Computed values

Sc4Hf5ZrCo4 in P1 | r²SCAN | average distance from Hf to its 3 nearest neighbors: 2.600 angstrom